Calculated properties

r2SCAN predicts that WC (No. 187) (isostructural with WC, stretched biaxially to equal strains in the (11-20) plane, thickness free to change) has a relative volume change at 0.8% biaxial strain of 1.2 %, a relative volume change at 2% biaxial strain of 3.0 %, a relative volume change at 4% biaxial strain of 6.2 %, a relative volume change at 6% biaxial strain of 9.5 %, a relative volume change at 8% biaxial strain of 13.0 % and a relative volume change at 10% biaxial strain of 16.6 %.
rev-vdW-DF2 predicts that an isolated Sb adatom on single-layer MoTe<sub>2</sub> (without surface reaction) (remark: the same calculation in r2SCAN+rVV10 missed its lab check) has a binding energy relative to the free atom (positive = bound) of 0.57 eV.
ωB97M-V//ωB97X-D3(BJ) predicts that the gas-phase dissociation LaH(NMe2)2⁻ → La(NMe2)2 + H⁻ (remark: not checked against measurements) has a dissociation energy (T = 0 K) of 2.54 eV.
r2SCAN + T-matrix and Boltzmann transport predicts that Y on the Zn site (Y<sub>Zn</sub>) in ZnInGaO<sub>4</sub> (No. 160) (ordered structure, charge state +1, phonon-carrier scattering neglected, directionally averaged) (remark: this method missed its lab check on dopants that give free carriers; the defect's scattering is probably a little low; the real, disordered material conducts heat much less well) has a threshold defect concentration (50% decrease in lattice thermal conductivity κ<sub>lat</sub>, 300 K) of 8e+20 per cm³.
r2SCAN+rVV10 + SOC predicts that Hf_Mo–H_ad complex in free-standing monolayer 2H-MoSe<sub>2</sub> (remark: the same atoms are lower as another defect; such values missed their lab check) has a (0/-1) CTL above the VBM of 0.49 eV, a (0/-1) CTL below the CBM of 0.97 eV and an ε(0/-1) vs. vacuum of -4.99 eV.
RPBE//rev-vdW-DF2 gives the reaction Mo((CH3)3CN)2Cl2(g) + 1/2 Si2H6(g) → Mo(s) + 2 CH3C(CH2)CH3(g) + SiCl2(g) + 5/2 H2(g) + N2(g) (remark: this method missed its lab check, putting depositions too far uphill) an electronic energy change of the reaction, ΔE of 1.98 eV, a Gibbs reaction energy at 200 °C, all gases at 1 bar each of -1.94 eV, a Gibbs reaction energy at 300 °C, all gases at 1 bar each of -2.65 eV and a Gibbs reaction energy at 400 °C, all gases at 1 bar each of -3.36 eV.
r2SCAN+rVV10 gives Zr(NMe2)4 adsorbed on aminated monoclinic HfO2(001), with 3.8 bridging NH2 and 3.8 bridging OH per nm² (molecular adsorbate, areal density 0.95 nm⁻²) (remark: not checked against measurements; partly dissociated, with a bond stretched by over 18%; the surface is metastable, as it has a lower form) an adsorbate binding energy E<sub>b</sub> (more negative = stronger binding) of -1.59 eV.
rev-vdW-DF2 gives a single In atom adsorbed on monolayer 1T-SnS<sub>2</sub> (without surface reaction) (remark: the same calculation in r2SCAN+rVV10 missed its lab check) a binding energy relative to the free atom (positive = bound) of 2.55 eV.
PBEsol predicts that the band of the O-H stretch of hydrogen-bonded OH bonded to Si (the higher in wavenumber of 2 such; one mode per cell) at the reacting site after the step O-HfCl3* + HCOOH → O-HfCl2(O2CH)* + HCl (earlier: HfCl4 binds at O-H and loses Cl as HCl) on α-cristobalite SiO<sub>2</sub>(101) with a single-silanol density of 4.9 nm⁻² (cell area 1.6 nm²) (remark: not checked against measurements; another conformer than in r2SCAN+rVV10; the product may have lower forms; rough, from few k-points) has an absolute IR intensity A per cell (E ∥ surface, both directions summed) of 450 km/mol.
RPBE on r2SCAN geometries gives vacancy-mediated Ni diffusion in Au (No. 225) (substitutional on the Au site, paired with V_Au) (remark: the same calculation in r2SCAN missed its lab check on differences between solutes) a diffusion activation energy at the equilibrium vacancy concentration of 1.02 eV and an activation energy of diffusion at a fixed vacancy concentration of 0.74 eV.
r2SCAN+rVV10 gives HfO<sub>2</sub> (polar orthorhombic Pca2₁) doped with Gd on 6.25% of the cation sublattice and charge-balanced by vacancies on 1.56% of O sites (biaxially strained (-2%) (111) film, single Hf<sub>30</sub>Gd<sub>2</sub>O<sub>63</sub> SQS, coherent polarization reversal through the tetragonal structure) (remark: 4f levels left out) a V‡ per cation site of 33.24 Å^3 and a calculated band gap E<sub>g</sub> (at the transition state) of 4.19 eV.
r2SCAN predicts that a Ge dangling bond (backed by two Si and one Ge) with N in place of the Ge near the interface of SiO2 on relaxed Si0.5Ge0.5(001) (0.9 angstroms inside the Si<sub>0.5</sub>Ge<sub>0.5</sub> from interface 1) (remark: one site in one model; one charge is only metastable; the same calculation in HSE06 missed its lab check) has an E(0/-1) − E<sub>V</sub>, with E<sub>V</sub> of Si<sub>0.5</sub>Ge<sub>0.5</sub> of 0.76 eV, an E(0/-2) − E<sub>V</sub>, with E<sub>V</sub> of Si<sub>0.5</sub>Ge<sub>0.5</sub> of 0.76 eV and an E(-1/-2) − E<sub>V</sub>, with E<sub>V</sub> of Si<sub>0.5</sub>Ge<sub>0.5</sub> of 0.75 eV.
PW6B95-D3(BJ)//ωB97X-D3(BJ) gives the gas-phase protolysis SiH2(N(CH3)2)(OCH3) + CH3OH → SiH(N(CH3)2)(OCH3)2 + H2 a ΔH<sub>rxn</sub> at 298 K of -108.4 kJ/mol.
optB88-vdW//rev-vdW-DF2 gives the reaction Rh(cod)(Cp)* + O* → Rh(cod)* + cyclo[CH(O)CHCHCHCH]* on Rh(211) precovered with 7.9 O per nm² (1.78 nm² cell, cod: 1,5-cyclooctadiene) (remark: the same calculation in rev-vdW-DF2 missed its lab check on clean surfaces' barriers; the surface itself rearranges; the layer rearranges into a higher form than its reference, and a lower one may exist; an adsorbate's ring lies on the surface, and has nearly left its metal; the barrier may be too high, as the path starts above the reactants' lowest state; the barrier may be too low, as DFT didn't follow the whole path; DFT didn't follow the whole path) a reaction barrier referenced to the separately adsorbed reactants of 1.54 eV.
HSE06 gives the Si–Si complex (Si<sub>B</sub>–Si<sub>B</sub>) in h-BN (at the measured lattice, charge +1, spin 1/2, about C1 symmetry, nucleus: Si with 3 N at 1.69 to 1.71 Å, part of the defect and with the most spin) (remark: the isotropic part lacks core polarization) a smallest-magnitude principal value of the ²⁹Si hyperfine tensor of -808 MHz, an intermediate-magnitude principal value of the ²⁹Si hyperfine tensor of -809 MHz and a silicon-29 hyperfine interaction along the principal axis of strongest coupling of -994 MHz.
r2SCAN gives ZrO<sub>2</sub> (polar orthorhombic Pca2₁) doped with Be on 3.12% of the cation sublattice and charge-balanced by vacancies on 1.56% of O sites (epitaxially strained to the (111) plane of the polar phase at +2% biaxial strain, in its own lowest-energy orientation, single Zr<sub>31</sub>BeO<sub>63</sub> SQS) (remark: not checked against measurements) a shortest pseudocubic lattice parameter of 5.111 Å, an intermediate pseudocubic lattice constant of 5.132 Å and a longest pseudocubic lattice parameter of 5.329 Å.
HSE06+rVV10 on r2SCAN+rVV10 geometries gives single Sc atom on free-standing ML 1T-ZrS<sub>2</sub> with a top-bottom S vacancy pair at the shortest possible separation (remark: the same calculation in r2SCAN+rVV10 missed its lab check; may not be converged; includes a lasting relaxation of the sheet; the empty opening is metastable; the highest hop lies on one face, not in the crossing) an E<sub>TS</sub> (through-sheet penetration, free atom = 0) of -3.35 eV and an energy of the penetration transition state referenced to the adatom on the pristine sheet of 1.00 eV.
HSE06 ΔSCF on r2SCAN+rVV10 geometries predicts that a W atom (in a molecule with no bond to the surface; bonded to 4 N) of intact adsorbed W(NtBu)2(NMe2)2 on hydroxylated α-Al2O3(0001), with 15.3 bridging OH per nm² (coverage 0.73 per nm²) (remark: not checked against measurements; less sure for a transition metal in a compound) has a core-level W 4f7/2 binding-energy shift (relative to W bonded to 4 N in gaseous W(NtBu)2(NMe2)2) of -0.60 eV.
HISS predicts that substitutional Cl at the O site in a-InGaZnO with In:Ga:Zn = 1:3:6 (first shell of the O site before the defect is introduced: Ga at 1.82 Å, Zn at 1.87 and 1.94 Å) (remark: a learned potential made the glass; not checked against measurements; one site in one model) has a Fermi level, counted upwards from the conduction band minimum, at which the ion takes two electrons and parts into a neutral O vacancy and a distant ion (charge +1) of -0.66 eV.
RPBE on r2SCAN geometries predicts that the recoil ejection of Cl from the surface of clean Ge(100)-p(2×2) buckled-dimer surface after addition of 6.3 HCl per nm² (topmost Cl, bonded to 1 surface Ge atom, initial velocity along the outward normal, 1.28 nm² supercell, T = 0 K) (remark: the same calculation in r2SCAN missed its lab check on differences between elements' cohesive energies) has an energy to remove a neutral Cl atom to infinity without relaxation of 3.52 eV.
ωB97M-V/SMD//B3LYP-D4 predicts that the second transition state in the aqueous cleavage of the Si-O bond of SiH(SiH3)2-OH (a cluster model of silicon) by OH⁻ (3 further explicit waters, etchant at 1 mol/L, associative path; at this point: Si-O breaks and H transfer) has a Si-O Wiberg bond order (bond to the leaving group) of 0.13, an IAO-derived charge of the silicon center of 0.71 e and an IAO partial charge of the leaving oxygen atom of -0.92 e.
harmonic transition-state theory on r2SCAN+rVV10//rev-vdW-DF2 gives the reaction Co(iPr-amd)2* → Co(CH3CH(CH3)NC(CH3)NC(CH3)CH3)(iPr-amd)* + H* on Co/Si-terminated CoSi(100) precovered with 0.6 iPr-amd per nm² (1.56 nm² cell, iPr-amd: N,N'-diisopropylacetamidinate) (remark: the same calculation in rev-vdW-DF2 missed its lab check on clean surfaces' barriers; the energy of spin polarization is rev-vdW-DF2's; an adsorbed state may be short-lived; DFT didn't follow the whole path; the slab's lower magnetic state isn't used; may be too fast, as any rise to the separated fragments isn't counted; may be off by tenths of an eV, from the treatment of spin; may be bound too weakly, as this method favours another spin) a log10(k<sub>1</sub>/s⁻¹), forward step, T = 200 °C of -2.4, a log10(k<sub>1</sub>/s⁻¹), forward step, T = 300 °C of 0.2 and a log10(k<sub>1</sub>/s⁻¹), forward step, T = 400 °C of 2.1.
ωB97M-V/SMD//B3LYP-D4 with 12 explicit outer waters plus a DLPNO-CCSD(T) correction found without them predicts that the aqueous-phase complexation reaction Zr(OH)<sub>4</sub>(H<sub>2</sub>O)<sub>2</sub> + C<sub>4</sub>H<sub>4</sub>O<sub>4</sub> ⇌ Zr(C<sub>4</sub>H<sub>2</sub>O<sub>4</sub>)(OH)<sub>2</sub>(H<sub>2</sub>O)<sub>2</sub> + 2 H<sub>2</sub>O (ligand, in any protonation state: maleate) (remark: not checked against measurements, and ωB97M-V/SMD's mean absolute error on binding constants is 2.5 log units) has a log K<sub>eq</sub> at 25 °C of 9.0.
r2SCAN predicts that the vacancy–Se complex (v<sub>As</sub>–Se<sub>As</sub>) in GaAs (net spin moment: 1 μB for charge -1, 0 μB for charge -2, metastable defect configuration for charge -1) (remark: one charge is never the lowest (negative U); the same atoms are lower as another defect; it has rearranged away from the named sites; such energies were too low in their lab check) has a classical (Franck-Condon) emission energy for radiative electron capture at charge -1 of 0.39 eV, a vertical photoionization energy for electron emission from charge state -2 of 0.57 eV, a vertical emission energy for recombination of a valence band hole with the defect in charge state -2 of 0.39 eV and a vertical valence-band-to-defect transition energy, initial charge -1 of 0.57 eV.
HSE06 on r2SCAN geometries predicts that the recoil ejection of O from the surface of bare Cu2O(111) (kick along the outward normal to the O atom, which has 4 O-Cu bonds to the surface and lies 1.14 Å below the highest atom, 1.24 nm² cell at 0 K) (remark: not checked against measurements) has an energy to remove a neutral O atom to infinity without relaxation of 6.34 eV.
PBEsol on r2SCAN+rVV10 geometries gives a free-standing (001) film of 6 cation layers cut from monoclinic (P21/c) ZrO2 (2×1 cell, bare, doped with 2 Sm for Zr and 1 O vacancy per 54 Å² cell, dopants in the middle layers) (remark: not checked against measurements; the doped film is only metastable; includes a rearrangement of a face) a Sm doping energy relative to bixbyite Sm<sub>2</sub>O<sub>3</sub> as reactant and monoclinic ZrO<sub>2</sub> as product of 0.325 eV per Sm and a size of the change in the vacuum-level discontinuity caused by doping of 0.52 eV.
LC-ωPBE-D3(BJ)/SMD//B3LYP-D4 with no outer waters predicts that the aqueous conversion of [Ti(C6H4O2)2(OH)2]²⁻ (distorted octahedral, singlet, ligand bound by 4 phenolic O) to [Ti(C6H4O2)(C6H5O2)(OH)3]²⁻ (octahedral, singlet, ligand bound by 3 phenolic O, protonated at phenolic O) (balanced by liquid water; ligand, in any protonation state: catecholate) (remark: not checked against measurements) has a ΔG° at 25 °C of 30.3 kJ/mol.
r2SCAN+rVV10 gives perovskite (BaTiO<sub>3</sub>)_8 containing 1 substitutional C at Ti positions (space group R3m, zero stress) (remark: not checked against measurements; functionals give different forms of the perovskite cell) a mean distance between barium and its coordinating neighbours of 2.837 Å, a d<sub>min</sub> of Ba bonds of 2.667 Å, a Ba effective coordination number of 11.7, a maximum barium offset with respect to its site in the ideal structure of 0.34 Å, a mean distance between titanium and its coordinating neighbours of 1.924 Å and a d<sub>min</sub> of Ti bonds of 1.716 Å.
LAK on r2SCAN geometries predicts that a Zn atom (bonded to 4 O; 3.33 Å from the defect) at interstitial H (charge -1; as H on metal; nearest metals Zn at 1.7 Å, Zn at 1.7 Å, Zn at 2.1 Å, Zn at 2.6 Å and In at 3.1 Å) in amorphous In-Zn-O with In:Zn = 1:5 (remark: such values missed their lab check; a learned potential made the glass; usually not the lowest form at this charge) has a ⁶⁷Zn NQCC (C_Q) of -7.8 MHz.
HSE06 predicts that the vacancy–Be complex (v<sub>N</sub>–Be<sub>Al</sub>) in AlN (charge +1, spin 1/2, about Cs symmetry, nucleus: Al with 3 N at 1.82 to 1.83 Å, 3.45 Å from the atom with the most spin) (remark: the isotropic part lacks core polarization) has an isotropic ²⁷Al HFCC of 8.04 MHz and a b(²⁷Al) = (A<sub>∥</sub> − A<sub>iso</sub>)/2 of 7.58 MHz.
r2SCAN on HSE06 geometries gives the Mn–F complex (Mn<sub>Ga</sub>–F<sub>N</sub>) in GaN (charge +1, spin 5/2, about Cs symmetry, nucleus: N with 3 Ga at 1.90 to 1.92 Å and 1 Mn at 2.03 Å, 2.03 Å from the atom with the most spin) a C<sub>Q</sub>(¹⁴N) of -1.32 MHz and a spin-up minus spin-down electron count in the atom's Voronoi cell of 0.076 electrons.
rev-vdW-DF2//r2SCAN+rVV10 predicts that the reaction Mn* + 2 Cl* + PF3(g) → Mn vacancy + MnCl2(PF3)(g) at a top Mn atom (originally bonded to 5 Cl) on MnCl<sub>2</sub>(10-14) facet (1.58 nm² surface cell) (remark: not checked against measurements) has a ΔE<sub>overall</sub> per atom removed of 2.07 eV.